Calculated properties

Formula; Space group; System; Method; Remark; Result
the first transition state in the aqueous cleavage of the Ge-O bond of GeCl3-OGeH3 (a cluster model of GeO2) by H3PO4; -; "3 further explicit waters, etchant at 1 mol/L, associative path; at this point: Ge-O forms"; ωB97M-V/SMD//B3LYP-D4; -; "Wiberg bond index of the Ge–O bond to the leaving group 0.79; IAO net charge q(Ge) of the central atom 1.24 e; intrinsic atomic orbital (IAO) charge of the departing oxygen -0.89 e; Wiberg bond index of the forming Ge–O bond 0.16"
single Ta atom on free-standing monolayer 1H-MoSe2 with one Se of the top layer substituted by O; -; relaxed adsorption configuration, approached from below; r2SCAN+rVV10; the atom pulls one of the sheet's from its place; "electrons lost by Ta according to Bader charge analysis 1.30 e; Ta magnetic moment (Hirshfeld) 0.23 μ_B; net spin magnetization 1 μ_B; distance of closest approach between Ta and Se atoms 2.32 Å; distance of closest approach between Ta and Mo atoms 2.65 Å"
gas-phase reaction Hf(CH3O)(MeCp)2(CH3) + HOSiH2OSiH2OH → Hf(OSiH2OSiH2OH)(MeCp)2(CH3) + CH3OH; -; "second reactant: a molecular model of a pair of neighbouring silanols; surface modeled: silica"; transition-state theory with Eckart tunneling on PBE0-D3(BJ)//ωB97X-D3(BJ); "not checked against measurements; a proton relay through the neighboring OH wasn't searched, and can be far lower; overstated, as the saddle lies below the reactants"; "log10 k at 100 °C (high-pressure limit, k in cm³ molecule⁻¹ s⁻¹) -15.0; log10 k at 200 °C (high-pressure limit, k in cm³ molecule⁻¹ s⁻¹) -15.7; log10 k at 300 °C (high-pressure limit, k in cm³ molecule⁻¹ s⁻¹) -16.2; log10 k at 400 °C (high-pressure limit, k in cm³ molecule⁻¹ s⁻¹) -16.4"
TiN(111), with a full layer of O in the places of the next N, and H on one O in three, carrying the product of O-H* + RuO4 → O* and (RuO4·H)*; -; reaction RuO3(OH)* + H2 → RuHO2(OH)2*, 0.93 nm² of surface per supercell; RPBE//r2SCAN+rVV10; "not checked against measurements; a structure isn't fully relaxed; includes a rearrangement of the surface; the adsorbed molecule has a nearly broken bond; the reference surface relaxed to a lower form"; activation energy Ea referenced to the adsorbed state 1.41 eV
fifth transition state in the aqueous cleavage of the Si-O bond of Si(NH2)3-OSiH3 (a cluster model of silicon oxynitride) by acid hydrolysis with H3O⁺; -; "3 further explicit waters, etchant at 1 mol/L, associative path; at this point: Si-O breaks"; B3LYP-D4/C-PCM; -; "Si–O distance to the leaving group 2.532 Å; imag. freq. (abs. value) 66 cm^-1"
CHNH on Al/Ir-terminated IrAl(110); -; -; r2SCAN+rVV10//rev-vdW-DF2; the same calculation in rev-vdW-DF2 missed its lab check; formation energy E_f with respect to gaseous CH4, NH3 and H2 1.12 eV
ferroelectric Pca2_1 Hf0.5Zr0.5O2(001) film sandwiched between W(110) electrodes under short-circuit conditions; -; 8 cation planes thick, ordered alloy, bcc W strained to fit the film, abrupt single-domain model, polarization counted from cubic fluorite, with 1/6 O added for each outermost cation at its top interface, polarized away from the top interface, at the interface that the polarization points toward; r2SCAN+rVV10; not checked against measurements; "distance along the interface normal from the film's last cations to the 1st electrode layer 2.55 Å; corrugation of the electrode plane nearest the film 0.33 Å; areal charge density σ of the nearer electrode half from Bader analysis -0.06 e/nm²; mean QTAIM charge of the outermost O atoms in the film -1.26 e; largest outward offset of the film's O from its terminal cation layer 0.89 Å"
non-crystalline Ga-Zn oxide of metal composition Ga:Zn = 1:5; -; "O atom (bonded to 4 Zn; 3.96 Å from the defect) at interstitial H (charge +1; as a hydroxyl; nearest metals Zn at 2.4 Å, Zn at 2.6 Å, Zn at 2.6 Å, Zn at 2.6 Å and Zn at 2.7 Å)"; DFT (r2SCAN); "not checked against measurements; a learned potential made the glass; without the cell's charged background, about 0.2 eV higher per unit of positive charge; with the core hole its sign may differ"; "O 1s binding energy shift in the initial-state approximation, relative to the O mean in the pristine film 0.14 eV; ΔEB(O 1s, initial state) with respect to the same site in the defect-free cell 0.07 eV"
an isolated pair of neutral Sr and Cs atoms; -; lowest electronic state found, head-on collision, by centre-of-mass energy; scalar-relativistic PBE0; not checked against measurements; "internuclear separation at closest approach for E = 1 eV 3.088 Å; internuclear separation at closest approach for E = 3 eV 2.525 Å; internuclear separation at closest approach for E = 10 eV 2.051 Å; internuclear separation at closest approach for E = 30 eV 1.675 Å; internuclear separation at closest approach for E = 100 eV 1.295 Å; internuclear separation at closest approach for E = 300 eV 0.977 Å"
Si vacancy with added 3 H near the interface of SiO2 on the polar faces of 4H-SiC; -; depth 3.2 Å in the 4H-SiC, SiO2 on Si-face (0001), interface 1; DFT (r2SCAN); "one site in one model; shallow levels aren't counted"; "trap charge state in equilibrium with EF at Ev of 4H-SiC 0.00 e; lowest-formation-energy charge state at the 4H-SiC conduction band minimum -1 e"
pristine α-Al2O3(0001); -; "C atom (in C4H12NSi; bonded to 2 H, N and C; one of 2 alike) of reacted SiH3(NEt2) (split into C4H12NSi (on Al and O) and H (on Al)), areal coverage of 0.73 per square nanometer"; r2SCAN ΔSCF on r2SCAN+rVV10 geometries; "its lab check passed, but had no case like this; other products may be lower"; BE(C 1s) relative to E_vac of the surface prior to adsorption (single-line experimental calibration) 291.04 eV
InGaZnO4 quenched into the amorphous state at 270 K ps⁻¹; -; "O atom (neighbours Ga at 1.83 Å (which has 4 O), In at 2.15 Å (4 O), In at 2.22 Å (6 O), In at 2.31 Å (5 O); 2.43 Å from the defect) at an O vacancy (charge +1; the missing O was bonded to 2 In, 1 Ga and 1 Zn; nearest metals In at 1.9 Å, Zn at 2.3 Å, In at 2.8 Å, Ga at 3.3 Å and Ga at 3.4 Å)"; HSE06 on r2SCAN geometries; "not checked against measurements; a learned potential made the glass; it may ionize in a larger cell; this form is never the stable one in HSE06"; "A_iso(¹⁷O) -97.0 MHz; ¹⁷O hyperfine coupling Axx (smallest-magnitude principal value) -83.0 MHz; principal value of A(¹⁷O) with the second-largest magnitude -83.0 MHz; ¹⁷O HFC tensor principal value of greatest magnitude -124 MHz"
CuAl2 (copper dialuminide); I4/mcm, #140; suspended (110)-oriented film, 0.99 nm in thickness,, 9 atomic planes, both surfaces truncated at the Al plane 1.35 Å above the next Al plane, current in the [1-1-1] direction at 300 K; PBEsol on rescaled r2SCAN geometries; not checked against measurements; "ballistic-limit G/W (chemical potential shift Δμ = -0.2 eV) 12.9 G₀/nm; ballistic-limit G/W (chemical potential shift Δμ = -0.1 eV) 12.1 G₀/nm; ballistic-limit G/W (chemical potential shift Δμ = +0.1 eV) 12.7 G₀/nm; ballistic-limit G/W (chemical potential shift Δμ = +0.2 eV) 11.0 G₀/nm"
HCl on Ir(111); -; -; detailed balance with unit sticking on r2SCAN+rVV10//rev-vdW-DF2; the same calculation in rev-vdW-DF2 missed its lab check on binding energies; "log10 of the rate constant for desorption in s⁻¹ at 200 °C 10.0; log10 of the rate constant for desorption in s⁻¹ at 300 °C 10.6; log10 of the rate constant for desorption in s⁻¹ at 400 °C 11.0"
gas-phase dissociation GeF4(SMe2)⁺ (in loosely held pieces) → GeF3(SMe2) + F⁺; -; -; ωB97M-V//ωB97X-D3(BJ); not checked against measurements; dissociation energy D_0 13.58 eV
Ni3AuSi6; R-3m, #166; geometry optimized at the r²SCAN level; r2SCAN with spin–orbit coupling; -; "ballistic conductance per unit area across the (0001) plane 0.226 ×10¹⁵ S/m²; ballistic conductance per unit area across the (10-10) plane 0.516 ×10¹⁵ S/m²; ballistic conductance per unit area across the (11-20) plane 0.492 ×10¹⁵ S/m²; ballistic conductance per unit area across the (10-11) plane 0.514 ×10¹⁵ S/m²"
gas-phase dissociation Ru(allyl)I → Ru(allyl) + I; -; -; r2SCAN-D4//ωB97X-D3(BJ); not checked against measurements; 0 K bond dissociation energy 3.20 eV
a (001) superlattice of rutile TiO2 and SiO2; -; 3 and 3 cation planes in turn, stress-free, space group Amm2, the ideal rutile cell's axes a ≤ b, single domain at 0 K and fixed strain; DFT (LDA); "the same calculation in r2SCAN+rVV10 missed its lab check; the cell is polar, so this may be a frozen ferroelectric's response; undoped rutile TiO2 comes out much too soft"; "orientationally averaged static dielectric constant 31.3; static dielectric constant along the stacking direction 21.9; a-axis static dielectric constant 36.0; zero-frequency dielectric constant for E ∥ b 36.0; c-axis static dielectric constant 21.9"
the gas-phase reaction MoOF4 + Si(OH)2(OSiH3)2 → Mo(OSi(OH)(OSiH3)2)(OH)F4; -; "second reactant: a molecular model of a geminal silanol; surface modeled: silica"; ωB97M-V//ωB97X-D3(BJ); not checked against measurements; Δ‡H at 298 K (singlet PES, referenced to separated reactants) 86.9 kJ/mol
SiFBrI⁻ formation by gas-phase elimination of atomic I from SiFBrI2⁻; -; -; ωB97M-V//ωB97X-D3(BJ); not checked against measurements; dissociation energy D_0 1.38 eV
amorphous In-Zn oxide (In:Zn = 1:2); -; Zn atom (bonded to 4 O at 1.88 to 2.07 Å), defect-free, quenched sample 2; HSE06 on r2SCAN geometries; "such values missed their lab check; a learned potential made the glass"; ⁶⁷Zn NMR quadrupolar coupling parameter C_Q -33.4 MHz
amorphous In2O3; -; In atom (bonded to 6 O at 2.07 to 2.34 Å) (the higher in coupling of 2 such), pristine, quenched model 1; HSE06 on r2SCAN geometries; "such values missed their lab check, which had only other elements; a learned potential made the glass"; ¹¹⁵In quadrupolar coupling constant C_Q 259 MHz
non-crystalline Ga-Zn oxide of metal composition Ga:Zn = 5:1; -; "O atom (bonded to 2 Ga and 1 Zn; 3.50 Å from the defect) at interstitial H (charge +1; as a hydroxyl; nearest metals Ga at 2.5 Å, Zn at 2.6 Å, Ga at 2.8 Å, Ga at 3.4 Å and Zn at 3.5 Å)"; DFT (r2SCAN); "such values missed their lab check; a learned potential made the glass; includes a lasting rearrangement of the glass"; "¹⁷O quadrupole coupling constant (C_Q) -4.89 MHz; electric field gradient asymmetry parameter 0.79"
the gas-phase reaction Ru(CO)4(N2) → Ru(CO)3(N2) + CO; -; -; r2SCAN-D4//PBE0-D3(BJ); this method missed its lab check; reaction enthalpy for bond cleavage at 298 K 128.5 kJ/mol
interstitial N in a stack of a-SiO2 between W(110) electrodes, O-enriched by 1.8 per nm²; -; N = 8.8×10¹³ cm⁻², 1.3 Å from the electrode's outermost plane at interface 1; hybrid DFT (HSE06); "one site in one model; only its sign was checked against measurements"; Δφbn (positive if EWF rises) 0.18 eV
transition state for the gas-phase protolysis reaction Al(CH3)2Cl + HI → Al(CH3)2I + HCl; -; singlet PES; ωB97X-D3(BJ); -; "r_H–Cl (forming bond) 1.64 Å; Mayer bond index for the forming H-Cl bond 0.35"
one iron atom on an unsupported hexagonal BN monolayer with a 21.8° tilt boundary of five- and seven-membered rings, with B-B bonds; -; -; r2SCAN+rVV10; this method missed its lab check; "binding energy at the most stable site, relative to the free atom (positive = bound) 1.20 eV; energy at the penetration transition state, referenced to the free atom 0.63 eV; adsorption energy at the most stable site relative to bulk Fe, negative if more stable than the bulk 3.69 eV; energy of the penetration transition state referenced to bulk Fe 5.52 eV; energy at the most stable site relative to an adatom on the pristine sheet -0.80 eV; energy change from an adatom on the pristine sheet to the transition state for crossing the sheet 1.03 eV"
a-Si3N4 surface bearing 4.3 NH2 groups and 4.3 NH groups per nm²; -; reaction N-H* + Hf(NEtMe)4 → N-Hf(NEtMe)3* + HNEtMe (Hf(NEtMe)4 = tetrakis(ethylmethylamido)hafnium), 2.33 nm² of surface per supercell; rev-vdW-DF2//r2SCAN+rVV10; "not checked against measurements; its edge-sharing tetrahedra may be unusually reactive; one patch of a glass that a learned potential made; the slab has a lower form"; "reaction energy with the products still adsorbed, referenced to the separated reactants -1.05 eV; reaction energy from the separated reactants to the separated products -0.57 eV; ΔEr for non-interacting reactants going to non-interacting products, with the surface annealed -0.86 eV; energy of desorption of the volatile product 0.47 eV"
outward diffusion of N at the Ru(10-10) surface; -; 1.4 N atoms/nm², from its most stable site up to 2.15 Å deep to that on the surface; RPBE on rescaled rev-vdW-DF2 geometries; -; overall activation energy (no ZPE) 0.00 eV
hydrogen-terminated silicon (100)-(2×1) with one hydrogen atom at each end of every dimer; -; band of the Si-H stretch of SiH bonded to three Si (8 modes per cell), computational cell 1.2 nm² in area; r2SCAN+rVV10; -; "⟨d⟩ of the stretching bonds 1.493 Å; Cartesian harmonic force constant k coupling the two atoms along their bond 16.1 eV/Å²"
hexagonal gallium nitride; -; point defect Sb_Ga, charge 0, atom: Sb with 4 N at 2.09 to 2.67 Å, part of the defect; r2SCAN ΔSCF; such values missed their lab check, which had only other elements; "ΔEB(Sb 3d) relative to Sb_Ga (q = +2) -2.20 eV; initial-state component of the Sb 3d XPS chemical shift, referenced to antimony substituting for gallium in the +2 charge state -2.17 eV; core-hole screening contribution to the Sb 3d binding-energy shift with respect to substitutional Sb_Ga with charge +2 -0.03 eV"
amorphous HfO2 with 6.7 OH per nm²; -; "reaction O-[C3H9Si]* + Hf(NMe2)4 → O-Hf(NMe2)3* + [C3H9Si]NMe2 (Hf(NMe2)4 = tetrakis(dimethylamido)hafnium) at a full inhibitor layer of (diethylamino)trimethylsilane (bound by SiMe3(NEt2) + H* → SiC3H9* + C4H11N; 2.5 per nm²), less one molecule per cell,, 1.19 nm² cell, gas at 10 Pa"; transition-state theory on HSE06-D3(BJ)//r2SCAN+rVV10; "not checked against measurements; an unconfirmed saddle; one patch of a glass that a learned potential made; other bonds change too; with estimated vibrations"; lg(k/s⁻¹) for the reaction starting from the adsorbed state, 250 °C -8.7